Simulation summary

Task: estimate the PBE result for the (11-20) surface of BeTiB [P-6m2] (9.8 Å film).
Answer: density of states within about 0.2 eV of the Fermi level 0.588 states/eV per atom

Q: What does PBE+D3(BJ) give for a sheet of NbTaO4 [Cm] (2 layers)?
A: The density of states within about 0.2 eV of the Fermi level is 0.516 states/eV per atom.

Q: What does PBEsol+D3 give for the Al-Cu compound Al₂Cu [P-3m1, #164]?
A: The density of states within about 0.2 eV of the Fermi level is 0.269 states/eV per atom and the mean Fermi velocity is 9.381 10⁵ m/s.

Q: What does RPBE give for a (110)-oriented surface of Nb-Mo compound NbMo [Pm-3m, #221] (9.1 Å film)?
A: The density of states within about 0.2 eV of the Fermi level is 0.860 states/eV per atom.